Task: estimate the HSE result for an O vacancy near the interface of HfO2 on Ge(001) (0.2 Å into the amorphous HfO2 from interface 2, the lower (001) face of Ge against HfO2, at a site bonded to 2 Ge + 1 Hf) (remark: one site in one model; one charge is only metastable; includes a wider rearrangement of the stack; this method missed its lab check; includes rebonding).
Answer: energy level above the valence band of germanium for a vertical change of charge state from -1 to 0 0.93 eV, ionic relaxation energy in charge state 0 after a vertical transition from charge state -1 0.62 eV and configuration-coordinate difference ΔQ between the 0 and -1 charge states 17.8 amu^½ Å

Task: estimate the HSE result for H_i in the interfacial region of GeO2 on Ge(110) (z = 1.3 Å into a-GeO2 (z = 0 at interface 2), nearest bonded atoms 1 O at q = +1 and 1 O at q = -1) (remark: one site in one model; a metastable level; its rebonding leaves an atom further out short of a bond; the H stays a proton, with its electrons on the stack's own atoms; its depth differs with its charge; this method missed its lab check; includes rebonding).
Answer: energy level above the valence band of germanium for a vertical change of charge state from 0 to -1 0.96 eV, ionic relaxation energy in charge state -1 after a vertical transition from charge state 0 0.39 eV and configuration-coordinate difference ΔQ between the 0 and -1 charge states 16.5 amu^½ Å

Q: What does HSE give for a Ge vacancy near the interface of SiO2 on Ge(001) (7.7 Å into the Ge from interface 1, at a site bonded to 4 Ge) (remark: one site in one model; one charge is only metastable; not converged with the cell's size; this method missed its lab check)?
A: The energy level above the valence band of germanium for a vertical change of charge state from +1 to 0 is -0.21 eV, the ionic relaxation energy in charge state 0 after a vertical transition from charge state +1 is 0.11 eV and the configuration-coordinate difference ΔQ between the +1 and 0 charge states is 4.4 amu^½ Å.

Q: What does HSE give for a near-interface Si vacancy at pseudomorphic Ge on Si(001) (3.4 Å into the Si from interface 1, Si coordination 4) (remark: one site in one model; one charge is only metastable; a nearby site is lower; a lower state of another sort isn't counted; the defect moves or rebonds away from this site; this method missed its lab check; includes rebonding)?
A: The energy level above the valence band of germanium for a vertical change of charge state from 0 to -1 is 0.01 eV, the ionic relaxation energy in charge state -1 after a vertical transition from charge state 0 is 0.24 eV and the configuration-coordinate difference ΔQ between the 0 and -1 charge states is 9.7 amu^½ Å.